Calculated properties

With r²SCAN+rVV10, we obtain for the reaction H2O(g) → O(surface) + H2(g) on Si0.5Ge0.5(100)-(2×1), with one Cl on each dimer atom, after adsorbing 13.1 O per nm² (1.23 nm² cell) (remark: this method missed its lab check on metals; a rebuilt layer, which a real surface needn't reach; one random arrangement of the alloy) a mean reaction energy (from zero up to this coverage) of -1.38 eV. With DFT-HSE06, we obtain for K_W in 2H-WSe2 [P63/mmc] a transition level above valence band (-1/-2) of 0.87 eV and a transition level below conduction band (-1/-2) of 0.64 eV. Calculations on the surface reaction N2H4(ads) + O(ads) → NH2NH(ads) + OH(ads) on Mo(110) bearing 10.7 preadsorbed O per nm² (1.12 nm² surface supercell) with harmonic transition-state theory on optB88-vdW//rev-vdW-DF2 (remark: the same calculation in rev-vdW-DF2 missed its lab check on clean surfaces' barriers; the layer has a lower arrangement that the search missed; the layer rearranges into a higher form than its reference, and a lower one may exist) yield a log10 of the forward rate constant in s⁻¹ (200 °C, per site at unit coverages) of 0.4, a log10 of the forward rate constant in s⁻¹ (300 °C, per site at unit coverages) of 2.5, a log10 of the forward rate constant in s⁻¹ (400 °C, per site at unit coverages) of 4.0 and a log10 of the backward rate constant in s⁻¹ (300 °C, per site at unit coverages) of 0.3. Calculations on an ordered monolayer of the phosphonic acid C11H25O3P (R-PO(OH)2 → RPO3H* + ½ H2, R = undecyl) on bare Cu(111) with r²SCAN+rVV10 on rev-vdW-DF2 geometries (remark: this kind of calculation missed its lab check) yield a packing density with the lowest energy per molecule (out of 3.64, 4.55 and 5.21) of 3.64 molecules/nm². Calculations on one He atom in phosphosilicate glass (PSG) with P:Si = 1:8 (Si32P4O74 model) (at rest in the lowest-energy site of one cell, centered 3.26 Å from the nearest atom of the pristine glass, shortest contact He–O 3.26 Å) with r²SCAN+rVV10 (remark: the glass is a bond-switching model) yield a harmonic wavenumber of the guest with the glass held still (highest mode) of 60 cm-1. With PBE0-D3(BJ)//ωB97X-D3(BJ), we obtain for gaseous SnMe(OMe) (name: methoxo(methyl)tin) (remark: not checked against measurements) a vertical ionization energy of 8.25 eV, an adiabatic ionization energy of 7.96 eV, a vertical electron affinity of 0.57 eV, an adiabatic electron affinity of 0.72 eV and an anion vertical detachment energy of 0.90 eV. With ωB97M-V/SMD//B3LYP-D4, we obtain for Si-O bond breaking by F⁻(aq) in SiO2 modeled as a Si(OH)F2-OSiH3 cluster (1 further explicit water, etchant at 1 mol/L, associative path) (remark: this method missed its lab check; the change with temperature is unreliable; with so few waters the separated reactants lie too high, so the etchant seems too reactive) a Gibbs energy barrier at 80 °C (largest rise from the reactants or any minimum reached first) of 80.8 kJ/mol and a log10 of the Eyring rate per bond in s⁻¹ (80 °C, 1 mol/L of etchant) of 0.9. Calculations on a single gas-phase pair of neutral Fe and Se atoms (lowest electronic state found, unrestricted calculation) with scalar-relativistic ωB97M-V (remark: unlike r2SCAN's) yield a net number of unpaired spins (0.4 Å apart) of 0.00, a net number of unpaired spins (0.45 Å apart) of 0.00, a net number of unpaired spins (1.3 Å apart) of 2, a net number of unpaired spins (1.4 Å apart) of 2 and a net number of unpaired spins (1.5 Å apart) of 2. Calculations on perovskite SrTiO3 with 1 Ba for Sr in 4 formula units ((001) film at -1% biaxial strain, space group P4mm, pseudocubic axes a ≤ b) with r²SCAN+rVV10 (remark: not checked against measurements; for one orientation of the dopants; the cell is polar, so this may be a frozen ferroelectric's response; omits the quantum motion that keeps real SrTiO3 non-polar; includes local shifts around the defects) yield an ionic polarization from formal charges of 16.4 μC/cm². Calculations on the reaction La(acac)3* → La vacancy + La(acac)3(g) at a top La atom (originally bonded to 9 F) on LaF3(0001) surface (surface unit cell of 1.33 nm²) with HSE06-D3(BJ)//r²SCAN+rVV10 (remark: not checked against measurements; a state may be metastable) yield a desorption energy of the etch product of 4.74 eV. Calculations on a free-standing (101) film of 5 cation layers cut from tetragonal (P42/nmc) HfO2 (indexed on a 3.6 × 3.6 × 5.2 Å cell, in-plane lattice relaxed, with areas as cut, bare) with one-shot HSE06 on r²SCAN+rVV10 orbitals and geometries (remark: not checked against measurements; the film left that phase as it relaxed, and what it became depends on the search) yield an excess energy per surface area (mean of both faces, relative to the crystal) of 0.695 J/m² and an energy relative to the bulk monoclinic (P21/c) phase of 349.3 meV per cation. Calculations on a Ga atom (bonded to 4 O; 2.88 Å from the defect) at an O vacancy holding one H (charge -1; as H on metal; the missing O was bonded to 1 In and 3 Ga; nearest metals In at 2.0 Å, Ga at 2.1 Å, Ga at 2.2 Å, Ga at 2.4 Å and Ga at 3.2 Å) in amorphous In-Ga oxide (In:Ga = 1:2) with DFT-r2SCAN (remark: not checked against measurements; a learned potential made the glass; metals trap two of the electrons, and in HSE06 such forms are almost never as stable as charge +1; without the cell's charged background, about 0.2 eV higher per unit of positive charge; with the core hole its sign may differ) yield an initial-state Ga 1s binding-energy shift (relative to its element's mean in the defect-free film) of 0.21 eV and an initial-state Ga 1s binding-energy shift (relative to the same atom without the defect) of -0.23 eV.